crystal & space group & case & theory & remark & result \\
\hline
CdHgS$_{2}$ & R3m & - & HSE06+D3(BJ) & - & calculated band-gap energy 1.18 eV \\
CHf$_{4}$NSn$_{2}$ & P$\bar{3}$m1 & - & DFT-PBE & doubtful: it includes the strain energy of another functional's geometry & formation energy per atom -0.91 eV atom⁻¹ \\
WMo3N2 & C2/m & +1% biaxial strain in the (010) plane & SevenNet-l3i5 (machine-learned potential) & - & E(ε) − E(0) 2.857 meV/atom; average in-plane stress (σ$_{xx}$ + σ$_{yy}$)/2 (tensile > 0) 3.527 GPa \\
calcium hydride & P4$_{2}$/mnm & pressure: 16 GPa & PET-MAD-S 1.6 (machine-learned potential) & - & wavenumber of the lowest-lying optical phonon at the Brillouin zone centre (negative if imaginary) -590.8 1/cm \\
potassium tetrafluoroargentate(II) & I4/mmm & - & DFT-PBE & - & average DOS within approximately ±0.2 eV of the Fermi level 0.375 states/eV per atom \\
copper(I) bromide & - & two-dimensional (2D) nanosheet & DFT-PBEsol & - & EA 3.65 eV \\
CdIn$_{4}$MgSe$_{8}$ & F$\bar{4}$3m & - & DFT-r2SCAN & - & cell length a 11.39 Å; crystal density 5.516 g cm⁻³; average nearest-neighbor distance ⟨d$_{NN}$⟩ 2.664 Å \\
LaSi$_{2}$Zn$_{3}$ & P6/mmm & - & PET-MAD-S 1.6 (machine-learned potential) & - & wavenumber of the lowest-lying optical phonon at the Brillouin zone centre (negative if imaginary) 66.95 1/cm \\
CrN$_{2}$Ta & P$\bar{6}$ & - & DFT-PBEsol & - & crystal density 10.85 g cm⁻³; average nearest-neighbor distance ⟨d$_{NN}$⟩ 2.026 Å; cell length a 5.015 Å; cell length c 5.502 Å; avg. NN distance at the Cr site (6 neighbors) 2.043 Å \\
Al$_{2}$NP & P3m1 & - & SevenNet-l3i5 (machine-learned potential) & - & volume 14.7 Å^3/atom \\
silver gallium telluride & R3m & - & DFT (LDA) & - & average DOS within approximately ±0.2 eV of the Fermi level 0.589 states/eV per atom; average Fermi velocity 6.270 10⁵ m/s \\
AlC$_{3}$Ti$_{2}$W$_{2}$ & P3m1 & +0.5% (0001) biaxial strain & SCAN & - & average DOS within approximately ±0.4 eV of the Fermi level 0.277 states/eV per atom \\